α-cristobalite SiO<sub>2</sub>(101) with 4.9 ≡Si-OH per nm² (one OH per surface Si bearing it), etch step (*O)2Si(OH)2 + H2O(g) + H2O(g) → (*O)Si(OH)3 + *OH + H2O(g) (H2O breaking the Si-O back bond, with a second H2O as the proton's relay; once the site has reacted with 1 H2O), 1.63 nm^2 surface supercell by r²SCAN+rVV10 → r(Si–O) for the newly formed bond, product 1.62 Å, r(O–H) for the newly formed bond, product 0.96 Å